## CH4 adsorbed on the clean Mo(110) surface, undissociated, 0.89 molecules/nm²
vdW-DF2 results
remark: the same calculation in r2SCAN+rVV10 missed its lab check
adsorption energy (negative if bound): -0.11 eV

## CuCl adsorbed on Al-terminated θ-CuAl2(001) precovered with 15.7 Al per nm², supercell area of 1.46 nm²
optB88-vdW//rev-vdW-DF2 results
remark: the same calculation in rev-vdW-DF2 missed its lab check on clean surfaces; the surface itself rearranges; an adsorbed state may be short-lived; it may split as it lands
adsorption energy E_ads (negative = bound): -3.54 eV

## Ta(NMe2)5 adsorbed on bare rutile SnO2(110), undissociated, 0.78 molecules/nm²
rev-vdW-DF2//r²SCAN+rVV10 results
remark: not checked against measurements; partly dissociated, with a bond stretched by over 18%; the gap nearly closes, so it's sensitive to the cell and method; depends on the slab's thickness
adsorption energy (negative if bound): -2.05 eV

## CoCp(CO)2 adsorbed on bare C54-TiSi2(001), coverage 0.64 per nm², intact
r²SCAN+rVV10 results
remark: not checked against measurements; the thin slab distorts; the surface is metastable, as it has a lower form; at best metastable, as a reacted form is lower in r2SCAN+rVV10; a bond of the surface opens
adsorption energy (negative if bound): -3.29 eV